Computed values

crystal  case  functional  remark  result
gaseous ScI  name: scandium monoiodide  ωB97M-V without VV10//ωB97X-D3(BJ)  not checked against measurements; a ground state's spin is unsure  mean static electronic polarizability 20.9 Å³
the reaction Ru(C2H5)(Cp)* → Ru(Cp)* + C2H5* on Ru(10-11)  -  harmonic transition-state theory on rev-vdW-DF2  this method missed its lab check on barriers; the barrier may be far too high, as the path may not begin at the reactant's lowest pose  log10 of the forward rate constant in s⁻¹ (200 °C) 4.3; log10 of the forward rate constant in s⁻¹ (300 °C) 5.9; log10 of the forward rate constant in s⁻¹ (400 °C) 6.9; log10 of the backward rate constant in s⁻¹ (300 °C, per site at unit coverages) 2.2
amorphous SiO2 surface with an OH density of 4.1 nm⁻²  reaction [C4H10O2Si]H* + HfCp(NMe2)3 → [C4H10O2Si]Hf(C5H5)(NMe2)2* + HNMe2 (HfCp(NMe2)3 = (cyclopentadienyl)tris(dimethylamido)hafnium) at a full inhibitor layer of butyltrihydroxysilane (bound by Si(nBu)(OH)3 + H* → SiC4H11O2* + H2O; 2.8 per nm²), less one molecule per cell,, at a gas pressure of 10 Pa, in a 1.45 nm² simulation cell  transition-state theory on rev-vdW-DF2//r2SCAN+rVV10  not checked against measurements; one patch of a glass that a learned potential made; the slab has a lower form; with estimated vibrations  log10 of the net rate per site in s⁻¹, ignoring competing reactions (150 °C) 4.1; log10 of the net rate per site in s⁻¹, ignoring competing reactions (250 °C) 4.1; log10 of the net rate per site in s⁻¹, ignoring competing reactions (350 °C) 3.8
gas-phase dissociative electron attachment e⁻ + CMe4 → CH2tBu + H⁻  parent molecule: neopentane  B2GP-PLYP-D3(BJ)//ωB97X-D3(BJ)  not checked against measurements  thermochemical threshold energy at 0 K 3.75 eV
elementary step *Al(N(CH3)2)F → *Al(N(CH3)2) + *F on the Al termination of γ-TiAl(110)  -  r2SCAN+rVV10//rev-vdW-DF2  this method puts whole depositions too far uphill; the slab's lower magnetic state isn't used  reaction energy (each species adsorbed separately) 0.89 eV
amorphous Ta2O5 surface with an OH density of 4.7 nm⁻²  HfCl4 adsorbed on a full inhibitor layer of acetylacetone (enol) (bound by Hacac + OH* → C5H7O2* + H2O; 3.1 per nm²), less one molecule per cell,, at a gas pressure of 10 Pa, in a 1.27 nm² simulation cell  transition-state theory on ωB97M-V//r2SCAN+rVV10  not checked against measurements; one patch of a glass that a learned potential made; the slab has a lower form; with estimated vibrations  log10 of the equilibrium fractional coverage by the intact molecule, ignoring reactions (250 °C) 0.0
wurtzite GaN  defect pair of a Ga-site vacancy and Si on the Ga site, charge -1, spin 1/2, about C1 symmetry, nucleus: Ga with 4 N at 1.92 to 1.95 Å, 1.93 Å from the atom with the most spin  DFT-HSE06  the isotropic part lacks core polarization  principal ⁶⁹Ga hyperfine value (smallest in size) -89.8 MHz; principal ⁶⁹Ga hyperfine value (middle in size) -98.1 MHz; principal ⁶⁹Ga hyperfine value (largest in size) -102 MHz
amorphous InGaZnO4  O atom (bonded to 1 In, 1 Ga and 2 Zn; 3.81 Å from the defect) at interstitial H (charge +1; as a hydroxyl; nearest metals Ga at 2.5 Å, Zn at 2.5 Å, Zn at 2.7 Å, Ga at 2.8 Å and Ga at 3.0 Å)  LAK on r2SCAN geometries  such values missed their lab check; a learned potential made the glass; includes a lasting rearrangement of the glass  quadrupole coupling C_Q of ¹⁷O 2.54 MHz